{"compound": "CsLiTiF6", "space_group": "Pbcn", "method": "r²SCAN shifted to the HSE06 gap", "n_a(589 nm)": 1.54, "refractive index at 589 nm for light polarized along b": 1.53, "refractive index n_c at 589 nm": 1.52}
{"compound": "Cd(BrO3)2·2H2O", "space_group": "P2_12_12_1", "method": "r²SCAN+rVV10 shifted to the HSE06 gap", "n_a(589 nm)": 1.78, "refractive index at 589 nm for light polarized along b": 1.89, "refractive index n_c at 589 nm": 1.83}
{"compound": "Pb4GeTeS4", "space_group": "R3m", "method": "r²SCAN shifted to the HSE06 gap with spin–orbit coupling", "refractive index for 589 nm light polarised normal to the c axis": 4.83, "refractive index n_c at 589 nm": 5.08}
{"compound": "ZnPdF4", "space_group": "I-4", "method": "r²SCAN shifted to the HSE06 gap", "refractive index for 589 nm light polarised normal to the c axis": 1.75, "refractive index n_c at 589 nm": 1.63}
{"compound": "Cs2Ag2TiTe4", "space_group": "C222", "method": "r²SCAN+rVV10 shifted to the HSE06 gap", "n_a(589 nm)": 3.14, "refractive index at 589 nm for light polarized along b": 3.01, "refractive index n_c at 589 nm": 3.00}
{"compound": "Sm3ONSe2", "space_group": "C2/m", "method": "r²SCAN shifted to the HSE06 gap", "refractive index (589 nm, 37° from c)": 2.56, "index of refraction at 589 nm along a principal axis tilted 45° from a": 2.62, "refractive index at 589 nm for light polarized along b": 2.64}
{"compound": "KVO2(IO3)2", "space_group": "P2_1/c", "method": "r²SCAN shifted to the HSE06 gap", "n(589 nm) for E ⊥ bc": 2.00, "refractive index at 589 nm for light polarized along b": 2.00, "refractive index n_c at 589 nm": 2.07}
{"compound": "CdGa2Br6", "space_group": "C2/c", "method": "r²SCAN+rVV10 shifted to the HSE06 gap", "refractive index at 589 nm for light polarized along b": 2.05, "n(589 nm) for E ⊥ bc": 2.08, "refractive index n_c at 589 nm": 2.08}